* AuAg in P6̄m2: PBE bulk elastic modulus 112 GPa